## Li2GeF6 [P42/mnm], at 300 K
r²SCAN results
median heat-carrier MFP: 9.9 nm
median group speed of heat-conducting phonon modes: 2.7 km s⁻¹
median τ of heat-carrying phonons: 3.4 ps

## Mg1 S4 Sc2 [Fd-3m], 300 K
r²SCAN results
median heat-carrier MFP: 130 nm
median group speed of heat-conducting phonon modes: 3.2 km s⁻¹
median τ of heat-carrying phonons: 27 ps

## Ca1 O5 V2 [Pmmn], 300 K
r2SCAN+U results
median heat-carrier MFP: 13 nm
median group speed of heat-conducting phonon modes: 3.1 km s⁻¹
median τ of heat-carrying phonons: 4.0 ps

## orthorhombic YFeO3 [Pnma], at 300 K
r2SCAN+U results
median heat-carrier MFP: 41 nm
median group speed of heat-conducting phonon modes: 3.5 km s⁻¹
median τ of heat-carrying phonons: 9.8 ps